Simulation summary

compound	symmetry	system	functional	remark	result
the gas-phase dissociation GaMe(OEt) → GaMe + OEt	-	-	B2GP-PLYP-D3(BJ)//ωB97X-D3(BJ)	not checked against measurements; a structure keeps a stray imaginary mode	bond dissociation energy D_0 2.37 eV
a free-standing (101) film of 8 cation layers cut from polar orthorhombic (Pca21) ZrO2	-	polar axis c, with 1 × (F⁻ added on the positive face and O replaced by F on the negative face) per 37 Å² cell	r2SCAN+rVV10	not checked against measurements	deviation of the cation interplanar spacing d_1,2 from its bulk value (planes indexed from the surface with positive polarization charge) -8.5 %; deviation of the cation interplanar spacing d_2,3 from its bulk value (planes indexed from the surface with positive polarization charge) 0.4 %; deviation of the cation interplanar spacing d_3,4 from its bulk value (planes indexed from the surface with positive polarization charge) 0.1 %; deviation of the cation interplanar spacing d_4,5 from its bulk value (planes indexed from the surface with positive polarization charge) 0.4 %; deviation of the cation interplanar spacing d_5,6 from its bulk value (planes indexed from the surface with positive polarization charge) -2.0 %; deviation of the cation interplanar spacing d_6,7 from its bulk value (planes indexed from the surface with positive polarization charge) 5.7 %
Y2B3C2	Cmmm	r2SCAN structure, axes a < c < b	hybrid DFT (HSE06)	-	ballistic conductance per unit area across the (001) plane 0.462 ×10¹⁵ S/m²; ballistic conductance per unit area across the (100) plane 0.479 ×10¹⁵ S/m²; ballistic conductance per unit area across the (010) plane 0.624 ×10¹⁵ S/m²; ballistic conductance per unit area across the (110) plane 0.492 ×10¹⁵ S/m²; ballistic conductance per unit area across the (101) plane 0.476 ×10¹⁵ S/m²; ballistic conductance per unit area across the (011) plane 0.473 ×10¹⁵ S/m²
surface reaction CH3CH2CH2CH2_ads → CH3CH2CH2CH_ads + H_ads on IrAl(110), Al/Ir termination	-	-	harmonic transition-state theory on optB88-vdW//rev-vdW-DF2	the same calculation in rev-vdW-DF2 missed its lab check on barriers	log10 k_fwd (s⁻¹) at 200 °C 7.0; log10 k_fwd (s⁻¹) at 300 °C 8.2; log10 k_fwd (s⁻¹) at 400 °C 9.0; log10 of the reverse reaction rate per site in s⁻¹ at unit coverages and 300 °C 7.6